| Formula | System | Method | Remark | Reacting Si-C distance at the transition state [Å] | Reacting Ru-O distance at the transition state [Å] | Reacting Si-O distance at the transition state [Å] | Reacting Ru-C distance at the transition state (shortest of 5) [Å] | Reacting Ru-C distance at the transition state (longest of 5) [Å] |
|---|---|---|---|---|---|---|---|---|
| methylated amorphous SiO2 as a model for SiOCH, with 2.8 Si–CH3 nm⁻² and 1.4 OH nm⁻² | reaction O-[C3H9Si]* + Ru(EtCp)(dmpd) → O-Ru(EtCp)* + [C3H9Si]dmpd (Ru(EtCp)(dmpd) = (2,4-dimethylpentadienyl)(ethylcyclopentadienyl)ruthenium) at a full inhibitor layer of (dimethylamino)trimethylsilane (bound by SiMe3(NMe2) + H* → SiC3H9* + C2H7N; 0.7 per nm²), 1.45 nm² cell | r²SCAN+rVV10 | one patch of a glass that a learned potential made; the slab may have a lower form | 2.32 | 2.53 | 1.86 | 2.15 | 3.40 |